Simulation summary

SnGeSi10 (P3m1), Al substituting for Si (site 9 of 10), 1 in 40; DFT-LDA (remark: doubtful: it includes the strain energy of another functional's geometry); substitutional energy 0.32 eV
tetragonal TaRuAu (I4mm), (110) facet, 7.0 Å film; HSE06 hybrid DFT (remark: doubtful: it includes the strain energy of another functional's geometry); specific surface energy 2.16 J m⁻²
orthorhombic Hf2MoPtSi2 (Pmc21), Ga substitutional on Si (site 1 of 2), 1 in 8; DFT (PBEsol); DOS near EF (about ±0.4 eV) 0.649 states/eV per atom
tetragonal BaIrRhB2 (I-4m2), (100) facet, 7.8 Å film; r²SCAN+SOC; vacuum work function 3.67 eV